Formula; Symmetry; Theory; Remark; Energy of mixing from MgCu2 and MgAg2 in the Fd-3m structure [meV/atom]
orthorhombic intermetallic MgCuAg; Imma; WC; doubtful: the cell and its end members may not have kept one structure; 33.78